Simulation summary

r²SCAN run on Cr3Pd in Pm-3n finished: atomic volume = 12.3 Å³ per atom